{"formula": "3/4-ML F-covered GaN(0001) (ML = one F per top Ga)", "case": "ligand transfer F* + SiHCl(CH3)2 → Cl* + SiHF(CH3)2, which hands Cl to a top Ga atom (originally bonded to 3 N and 3 F), 1.40 nm² slab cell", "xc": "r2SCAN+rVV10", "remark": "the polar slab has an unscreened field", "interatomic Cl-Ga distance in the activated complex (bond made by the reaction) [angstrom]": 2.71, "interatomic Si-F distance in the activated complex (bond made by the reaction) [angstrom]": 2.17, "silicon-chlorine distance in the transition-state geometry, for the bond that breaks [angstrom]": 2.26, "ν_imag of the transition state (lower bound) [1/cm]": 128}